Calculated properties

rev-vdW-DF2//r2SCAN+rVV10 predicts that amorphous Al2O3 with 7.2 HCl nm⁻² adsorbed on the clean surface (1.11 nm^2 surface supercell) (remark: a rebuilt layer, which a real surface needn't reach; one patch of a glass that a learned potential made) has a surface-modification-induced change in vacuum level relative to the electrostatic potential at the slab center of 0.95 eV. rev-vdW-DF2//r2SCAN+rVV10 predicts that GaN(10-10), with one NH2 on each top Ga and one H on each top N, after replacing 6.1 NH2 per nm² by Cl (0.99 nm² cell) has a surface-modification-induced change in vacuum level relative to the electrostatic potential at the slab center of 2.26 eV. RPBE//r2SCAN+rVV10 predicts that initially bare Si(100), with buckled dimers (p(2×2)), after adsorbing 1.7 S per nm² (1.18 nm² cell) (remark: r2SCAN+rVV10 missed its lab check on level shifts) has a surface-modification-induced change in vacuum level relative to the electrostatic potential at the slab center of 0.12 eV. RPBE//r2SCAN+rVV10 gives a rearranged form of amorphous SiO2 with free OH, after adsorbing 4.1 HF per nm² (1.45 nm² cell) (remark: a rebuilt layer, which a real surface needn't reach; one patch of a glass that a learned potential made) a surface-modification-induced change in vacuum level relative to the electrostatic potential at the slab center of -0.21 eV. RPBE//r2SCAN+rVV10 gives initially bare bixbyite Y2O3(111), after replacing 4.6 O per nm² by S (1.94 nm² cell) (remark: a rebuilt layer, which a real surface needn't reach) a surface-modification-induced change in vacuum level relative to the electrostatic potential at the slab center of 1.86 eV. r2SCAN+rVV10 gives a rearranged form of fluorinated wurtzite ZnO(10-10), with F, after adsorbing 6.0 HF per nm² (1.34 nm² cell) (remark: a rebuilt layer, which a real surface needn't reach) a surface-modification-induced change in vacuum level relative to the electrostatic potential at the slab center of -0.55 eV. rev-vdW-DF2//r2SCAN+rVV10 gives Si0.5Ge0.5(100)-(2×1) with one H per dimer atom, at an adsorbed HCl amount of 3.3 nm⁻² (1.23 nm^2 surface supercell) (remark: a rebuilt layer, which a real surface needn't reach; one random arrangement of the alloy; r2SCAN+rVV10 missed its lab check on level shifts) a surface-modification-induced change in vacuum level relative to the electrostatic potential at the slab center of 0.42 eV. RPBE//r2SCAN+rVV10 predicts that TiO2-terminated tetragonal SrTiO3(001), initially bare, with 2.5 O per nm² each replaced by 2 Br (1.21 nm^2 surface supercell) (remark: a rebuilt layer, which a real surface needn't reach) has a surface-modification-induced change in vacuum level relative to the electrostatic potential at the slab center of 1.50 eV.